orthorhombic copper(II) selenate (No. 62) was studied in DFT-r2SCAN, where its V_zz(Cu) equals -18.5 ×10²¹ V/m², its asymmetry parameter η of the Cu EFG tensor equals 0.36, its size of the Cu NMR quadrupolar coupling C_Q equals 98.2 MHz, its highest NQR transition frequency for Cu equals 50.2 MHz, its V_zz(Se) equals -5.87 ×10²¹ V/m² and its asymmetry parameter η of the Se EFG tensor equals 0.15. Within r2SCAN+U, Ba2AlMoO6 (I4/mmm) is found to have a V_zz(Ba) of -4.15 ×10²¹ V/m², an asymmetry parameter η of the Ba EFG tensor of 0.00, a size of the Ba NMR quadrupolar coupling C_Q of 23.7 MHz, a highest NQR transition frequency for Ba of 11.8 MHz, a V_zz(Al) of 1.32 ×10²¹ V/m² and an asymmetry parameter η of the Al EFG tensor of 0.00.